Compound	Symmetry	Theory	Result
RbAgZrS3	P21/m	HSE06, with r²SCAN's spin-orbit correction	theoretical band gap in the photodiode 1.62 eV
Y$_2$SiTe	R$\bar{3}$m	HSE06	theoretical band gap 0.0 eV